{"formula": "the first intermediate in the aqueous cleavage of the Si-O bond of Si(OH)2F-OSi(OH)3 (a cluster model of SiO2) by water (helped by NH4⁺)", "case": "3 further explicit waters, etchant at 1 mol/L, associative path; at this point: adduct", "xc": "B3LYP-D4/C-PCM", "Si-O distance (bond to the leaving group) [Å]": 1.639}
{"formula": "gaseous SiMe2(tBu)⁺", "case": "singlet, cation of: (tert-butyl)dimethylsilicon", "xc": "ωB97X-D3(BJ)", "shortest Si-C distance (center to ligand) [Å]": 1.828, "longest Si-C distance (center to ligand) [Å]": 1.842, "smallest C-Si-C angle [degrees]": 118, "largest C-Si-C angle [degrees]": 122}